First-principles data

According to HISS, GeRh4TiZn2 (I4mm) (remark: doubtful: it includes the strain energy of another functional's geometry) has a relative energy taking the P4/mmm atomic ordering with 100% unlike-species pairs as zero of -17.54 meV/atom.